Computed values

Compound	Space group	Theory	Result
RhY	Cmcm	DFT (r2SCAN)	mean Bader basin volume (Y) 15.6 Å³; mean Bader basin volume (Rh) 26.5 Å³
Bi<sub>12</sub>SbO<sub>20</sub>	I23	DFT (r2SCAN)	mean Bader basin volume (Bi) 20.5 Å³; mean Bader basin volume (Sb) 12.3 Å³; mean Bader basin volume (O) 14.6 Å³
NiTi<sub>2</sub>	Fd-3m	DFT (r2SCAN)	mean Bader basin volume (Ti) 12.4 Å³; mean Bader basin volume (Ni) 19.4 Å³
Ba<sub>2</sub>GdB<sub>2</sub>O<sub>6</sub>Cl	P2<sub>1</sub>/m	DFT (r2SCAN)	mean Bader basin volume (Ba) 25.2 Å³; mean Bader basin volume (Gd) 14.2 Å³; mean Bader basin volume (B) 1.7 Å³; mean Bader basin volume (O) 15.8 Å³; mean Bader basin volume (Cl) 33.0 Å³
NbZr<sub>3</sub>Sc	P-1	DFT (r2SCAN)	mean Bader basin volume (Sc) 14.5 Å³; mean Bader basin volume (Zr) 23.9 Å³; mean Bader basin volume (Nb) 25.7 Å³
AuPt<sub>5</sub>Mg<sub>2</sub>	Pbam	DFT (r2SCAN)	mean Bader basin volume (Mg) 5.0 Å³; mean Bader basin volume (Pt) 19.0 Å³; mean Bader basin volume (Au) 19.0 Å³
Rb<sub>2</sub>CrCl<sub>5</sub>·H<sub>2</sub>O	Pnma	r2SCAN+U	mean Bader basin volume (Rb) 27.6 Å³; mean Bader basin volume (Cr) 8.9 Å³; mean Bader basin volume (O) 17.1 Å³; mean Bader basin volume (H) 2.1 Å³; mean Bader basin volume (Cl) 32.0 Å³
C<sub>3</sub>H<sub>5</sub>N<sub>3</sub>O<sub>2</sub>	Pna2<sub>1</sub>	r2SCAN+rVV10	mean Bader basin volume (C) 5.8 Å³; mean Bader basin volume (H) 4.4 Å³; mean Bader basin volume (O) 18.4 Å³; mean Bader basin volume (N) 12.3 Å³
Zn<sub>2</sub>Sr<sub>2</sub>Sb<sub>2</sub>O	P6<sub>3</sub>/mmc	DFT (r2SCAN)	mean Bader basin volume (Sr) 19.7 Å³; mean Bader basin volume (Zn) 16.0 Å³; mean Bader basin volume (Sb) 41.3 Å³; mean Bader basin volume (O) 15.3 Å³
MoVNb<sub>4</sub>	P-3m1	DFT (r2SCAN)	mean Bader basin volume (Nb) 17.1 Å³; mean Bader basin volume (V) 13.1 Å³; mean Bader basin volume (Mo) 19.7 Å³
SnCo<sub>2</sub>Sc<sub>2</sub>	Cmmm	DFT (r2SCAN)	mean Bader basin volume (Sc) 11.3 Å³; mean Bader basin volume (Co) 17.7 Å³; mean Bader basin volume (Sn) 29.6 Å³
AuIr<sub>2</sub>Ca<sub>8</sub>	Cm	DFT (r2SCAN)	mean Bader basin volume (Ca) 18.9 Å³; mean Bader basin volume (Ir) 59.1 Å³; mean Bader basin volume (Au) 55.2 Å³
VPt<sub>2</sub>Se<sub>3</sub>	P2<sub>1</sub>/m	r2SCAN+rVV10	mean Bader basin volume (Pt) 19.4 Å³; mean Bader basin volume (V) 9.8 Å³; mean Bader basin volume (Se) 25.5 Å³
Cs2PoBr6	Fm-3m	r2SCAN+rVV10	mean Bader basin volume (Cs) 38.6 Å³; mean Bader basin volume (Po) 20.4 Å³; mean Bader basin volume (Br) 38.5 Å³
CuPtIrZr	Pmmm	DFT (r2SCAN)	mean Bader basin volume (Zr) 11.5 Å³; mean Bader basin volume (Ir) 19.1 Å³; mean Bader basin volume (Pt) 19.1 Å³; mean Bader basin volume (Cu) 11.6 Å³
AgK<sub>2</sub>I<sub>3</sub>	Pnma	r2SCAN+rVV10	mean Bader basin volume (K) 22.6 Å³; mean Bader basin volume (Ag) 24.6 Å³; mean Bader basin volume (I) 51.4 Å³